Computed values

When a 2D form of SnGeSSe3 (space group Cm) (1-layer) is calculated with r2SCAN+D3(BJ) (remark: doubtful), the electron affinity χ is 5.70 eV.
When the HfTiO4 (100) surface (space group C2/m) (film thickness 18.3 Å) is calculated with B3LYP, the electron affinity χ is 2.80 eV.
When the In2GaAs3 (11-20) surface (space group P3m1) (film thickness 10.7 Å) is calculated with HSEsol, the electron affinity χ is 4.13 eV.
We ran r²SCAN on the Ge2SiC (11-20) surface (space group P3m1) (film thickness 8.8 Å) and found that its electron affinity χ is 4.65 eV.
When the In2CTe (11-20) surface (space group R3m) (film thickness 3.9 Å) is calculated with LDA, the electron affinity χ is 4.20 eV.
When the GeSc2Se2Te2 (100) surface (space group Imm2) (film thickness 8.3 Å) is calculated with LDA, the electron affinity χ is 4.33 eV.
When the (001) surface of rock-salt LiBr (space group Fm-3m) (8.1 Å film) is calculated with revPBE+D3(BJ), the electron affinity χ is 1.53 eV.
We ran HSE06@PBE on the Ga3AlN4 (11-20) surface (space group P3m1) (film thickness 6.3 Å) and found that its electron affinity χ is 3.44 eV.
We ran WC on the chalcopyrite ZnSnAs2 (110) surface (film thickness 6.2 Å) and found that its electron affinity χ is 4.84 eV.
Experiment gives BN (cubic, F-43m) an electron affinity of -0.3 eV. When a 2D form of BN (space group Fmm2) (4-layer stack) is calculated with LDA, the electron affinity χ is 2.43 eV.
We ran GGA-PBE on the Mg5S3Se2 (010) surface (space group Cm) (film thickness 8.2 Å) and found that its electron affinity χ is 3.26 eV.
We ran RPBE on the In2SeS (100) surface (space group Pmn21) (film thickness 4.0 Å) and found that its electron affinity χ is 4.02 eV.
We ran PBE+D3(BJ) on a 2D form of BiSb3SeTe5 (space group Cm) (1-layer) and found that its electron affinity χ is 4.28 eV.
Measurements on Bi2Te3 (R-3m) find an electron affinity of 5.2 eV. We ran vdW-DF-cx on a 2D form of Bi2Te3 (space group R-3m) (2-layer stack) and found that its electron affinity χ is 4.36 eV.
When the Hg4ZnS5 (11-20) surface (space group R3m) (film thickness 8.3 Å) is calculated with LDA, the electron affinity χ is 4.95 eV.
We ran GGA-PBEsol on the In3Al2P4Sb (010) surface (space group Cm) (film thickness 8.2 Å) and found that its electron affinity χ is 4.07 eV.
When a slab model of the (110) surface of InAs (~9 Å thick, outermost As replaced by P) is calculated with GGA-PBE, the electron affinity χ is 4.22 eV.
When a 2D form of WO2F2 (space group Cmcm) (1-layer) is calculated with rev-vdW-DF2, the electron affinity χ is 6.62 eV.
When a slab model of the (100) surface of MgSiO3 (~12 Å thick, indexed on the ordered crystal's axes, outermost O replaced by S) is calculated with vdW-DF-C09, the electron affinity χ is 3.38 eV.
In experiments on AlN (wurtzite, P63mc), the electron affinity is 1.9 eV (298 K). When the wurtzite AlN (11-20) surface (film thickness 4.7 Å) is calculated with HSE03, the electron affinity χ is 3.04 eV.
We ran GGA-PBE on the CaInAlO4 (11-20) surface (space group R3m) (film thickness 6.8 Å) and found that its electron affinity χ is 3.00 eV.
When the Zn5S2Se2Te (100) surface (space group Imm2) (film thickness 4.0 Å) is calculated with GGA-PBEsol, the electron affinity χ is 3.33 eV.
When the (11-20) surface of InAl2P2As (space group P3m1) (8.0 Å film) is calculated with GGA-PBEsol, the electron affinity χ is 4.23 eV.
When the Y2Sc2InN5 (110) surface (space group I4/mmm) (film thickness 7.1 Å) is calculated with r2SCAN+rVV10, the electron affinity χ is 2.87 eV.